Calculated properties

PBEsol+D3 gives CsGeBr3 (P4/mmm) a calculated band gap of 0.29 eV. HSE06 gives LiNaO$_6$Ta$_2$ (R3, rhombohedral) (R3 configuration, 50% heteroatomic pairs) a calculated band gap of 3.47 eV.